Computed values

With DFT (r2SCAN), we obtain for Li2IrCu (P-6m2) a crystallographic density D_x of 8.57 g/cm3, an energy relative to competing phases of 103 meV per atom, a cohesive energy of the solid of 3.65 eV atom⁻¹ and a Fermi-level density of states of 0.46 per eV per atom.

With DFT (r2SCAN), we obtain for Cu3Au-type Pt3Zn a crystallographic density D_x of 18.29 g/cm3, an energy relative to competing phases of -11 meV per atom, a cohesive energy of the solid of 4.99 eV atom⁻¹ and a Fermi-level density of states of 0.91 per eV per atom.

With r2SCAN+rVV10, we obtain for Al2Br3Cl3 (P31m) a crystallographic density D_x of 3.35 g/cm3, an energy relative to competing phases of 16 meV per atom and a cohesive energy of the solid of 3.50 eV atom⁻¹.

With DFT (r2SCAN), we obtain for delafossite copper(I) gallium oxide (R-3m) a crystallographic density D_x of 6.30 g/cm3, an energy relative to competing phases of -15 meV per atom and a cohesive energy of the solid of 4.61 eV atom⁻¹. As measured, it has a density of 6.034 g/cm³ (X-ray).

Calculations on LiGaH4 (I-42m) with r2SCAN+rVV10 yield a crystallographic density D_x of 2.19 g/cm3 and a cohesive energy of the solid of 2.46 eV atom⁻¹.

With r2SCAN+U, we obtain for K2LiVF6 (Fm-3m) a crystallographic density D_x of 3.26 g/cm3 and an energy relative to competing phases of -33 meV per atom.

Calculations on AsTeI (R3m) with r2SCAN+rVV10 yield a crystallographic density D_x of 5.66 g/cm3, an energy relative to competing phases of -28 meV per atom and a cohesive energy of the solid of 2.46 eV atom⁻¹.

With DFT (r2SCAN), we obtain for ScTc2Al (Fm-3m) a crystallographic density D_x of 7.16 g/cm3, an energy relative to competing phases of 317 meV per atom, a cohesive energy of the solid of 5.19 eV atom⁻¹ and a Fermi-level density of states of 0.92 per eV per atom.

With r2SCAN+rVV10, we obtain for Cs2PbBi2Te5 (R3m) a crystallographic density D_x of 6.48 g/cm3, an energy relative to competing phases of 1 meV per atom and a cohesive energy of the solid of 2.92 eV atom⁻¹.

Calculations on K2OsO2Cl4 (I4/mmm) with rev-vdW-DF2 yield a crystallographic density D_x of 3.56 g/cm3 and an energy relative to competing phases of 1 meV per atom. Experiment gives K2OsO2Cl4 (I4/mmm) a density of 3.42 g/cm³.

Calculations on RbYMo2O8 (Pbcn) with DFT (r2SCAN) yield a crystallographic density D_x of 4.19 g/cm3, an energy relative to competing phases of -38 meV per atom and a cohesive energy of the solid of 5.88 eV atom⁻¹.

With r2SCAN+rVV10, we obtain for AlS (P63/mmc) a crystallographic density D_x of 2.24 g/cm3, an energy relative to competing phases of 39 meV per atom and a cohesive energy of the solid of 4.42 eV atom⁻¹.

Calculations on Zr2PdH2 (I4/mmm) with DFT (r2SCAN) yield a crystallographic density D_x of 7.48 g/cm3, an energy relative to competing phases of 61 meV per atom, a cohesive energy of the solid of 4.62 eV atom⁻¹ and a Fermi-level density of states of 0.67 per eV per atom.

With r2SCAN+rVV10, we obtain for YNi2Be2 (I4/mmm) a crystallographic density D_x of 5.65 g/cm3, a cohesive energy of the solid of 4.65 eV atom⁻¹ and a Fermi-level density of states of 0.536 per eV per atom.

Calculations on stronadelphite (strontium fluoroapatite) with DFT (r2SCAN) yield a crystallographic density D_x of 4.12 g/cm3, an energy relative to competing phases of -24 meV per atom and a cohesive energy of the solid of 5.84 eV atom⁻¹. In the lab, it shows a density of 4.132 g/cm³ (hexagonal, calculated from X-ray cell).

Calculations on KSCN (potassium sulfocyanide) (Ima2) with DFT-PBEsol yield a crystallographic density D_x of 1.86 g/cm3. When KSCN (Pbcm) is measured, the density is 1.89 g/cm³ (293 to 298 K).

With DFT (r2SCAN), we obtain for RuRhSi2 (P2_1) a crystallographic density D_x of 8.31 g/cm3, an energy relative to competing phases of 60 meV per atom, a cohesive energy of the solid of 5.96 eV atom⁻¹ and a Fermi-level density of states of 0.57 per eV per atom.

Calculations on HoAg2Al (Fm-3m) with DFT (r2SCAN) yield a crystallographic density D_x of 8.76 g/cm3, an energy relative to competing phases of 13 meV per atom and a Fermi-level density of states of 0.32 per eV per atom.

Calculations on NaTlBi2 (Fm-3m) with r2SCAN+rVV10 yield a crystallographic density D_x of 9.13 g/cm3, an energy relative to competing phases of 205 meV per atom, a cohesive energy of the solid of 2.14 eV atom⁻¹ and a Fermi-level density of states of 0.86 per eV per atom.

Calculations on PbIn2Te4 (I-4) with DFT (r2SCAN) yield a crystallographic density D_x of 5.57 g/cm3, an energy relative to competing phases of 68 meV per atom and a cohesive energy of the solid of 2.79 eV atom⁻¹.

With DFT (r2SCAN), we obtain for Ca(N3)2 (calcium diazide) (Fddd) a crystallographic density D_x of 2.24 g/cm3, an energy relative to competing phases of 86 meV per atom and a cohesive energy of the solid of 4.60 eV atom⁻¹. In experiments on it, the density is 2.2 g/cm³.

With DFT (r2SCAN), we obtain for K2GaNbO5 (P63/mmc) a crystallographic density D_x of 3.94 g/cm3 and a cohesive energy of the solid of 5.22 eV atom⁻¹.

Calculations on CaMoO3 (Pnma) with DFT (r2SCAN) yield a crystallographic density D_x of 5.16 g/cm3, an energy relative to competing phases of 35 meV per atom, a cohesive energy of the solid of 5.86 eV atom⁻¹ and a Fermi-level density of states of 0.26 per eV per atom. In the lab, it shows a density of 5.171 g/cm³ (perovskite type, X-ray cell volume).

Calculations on B19 VPt with DFT (r2SCAN) yield a crystallographic density D_x of 14.25 g/cm3, an energy relative to competing phases of -113 meV per atom, a cohesive energy of the solid of 5.85 eV atom⁻¹ and a Fermi-level density of states of 0.48 per eV per atom.